Simulation summary

InAuTe4 in C2/m, No. 12, -1.5% equibiaxial strain in (001) by r2SCAN => DOS within ~0.2 eV of E_F 0.385 states/eV per atom, strain-induced change in total energy 2.881 meV per atom, mean in-plane normal stress in the tension-positive convention -1.027 GPa
Cd5BeS4Se2 in Cm, No. 8 by optB88-vdW => m_e* 0.13 m_e
SnZnSc2O6 in R3, No. 146 by PBEsol => calculated minimum vertical band gap 3.029 eV
Ga4CdMgO8 in F-43m, No. 216 by PBEsol (remark: doubtful) => m_h* (harmonic average over directions) 3.058 m_e
SrPdCd4 in P-6m2 by PBEsol (remark: without LO-TO splitting) => highest phonon wavenumber at q = 0 (without LO–TO splitting) 187 cm⁻¹
MgBe5S4Te2 in P3m1, No. 156 by PBEsol => mean atomic volume 18.1 Å3/atom
Rb2SiGeH6 in Pm, No. 6 by PBEsol => E_f -0.16 eV per atom
AsTe2 in C2/m, +3% shear strain between [001] and [010] by r2SCAN => strain-induced change in total energy 0.879 meV per atom, τ 0.288 GPa